Task: estimate the r2SCAN+rVV10 result for Pb5SrS6 [C2/m].
Answer: cell volume per atom 26.4 A^3/atom

Q: What does r2SCAN give for Sn12CaSr3 [P4/mmm]?
A: The reflectivity at 450 nm is 80 %, the reflectivity at 550 nm is 84 %, the reflectivity at 633 nm is 84 % and the reflectivity at 650 nm is 83 %.

Q: What does r2SCAN give for SrAg3Li4F12 [Im-3]?
A: The E_hull is 0.0 meV atom⁻¹, the cohesive energy E_c is 3.89 eV per atom and the ρ is 5.02 g/cm^3.

Q: What does r2SCAN give for Ag10Si4O13 [P-1]?
A: The ΔE(VB1–VB2) is 0.01 eV.

Q: What does r2SCAN give for PtPdBa [Imma]?
A: The Pt–Pt nearest-neighbor distance is 2.80 angstrom, the first-neighbor distance r(Pd–Pt) is 2.83 angstrom and the first-neighbor distance r(Ba–Pd) is 3.29 angstrom.

Task: estimate the r2SCAN result for TiFe2Ge [P4/mmm].
Answer: net magnetization 1.08 Bohr magnetons per atom

Q: What does HSE06 give for C10H9Cl2HgN3 [P-1]?
A: The computed VBM–CBM gap is 3.46 eV.

Q: What does r2SCAN give for ZrTi5Mn4 [P4/mmm]?
A: The plasma frequency ω_p is 3.96 eV, the rms electron group velocity at E_F is 3.05 ×10⁵ m/s, the resistivity–mean free path product (ρλ) is 10.3 ×10⁻¹⁶ Ω m², the ħω_p,min is 2.44 eV, the largest principal value of ω_p is 4.53 eV and the ρ × λ (best axis) is 7.85 ×10⁻¹⁶ Ω m².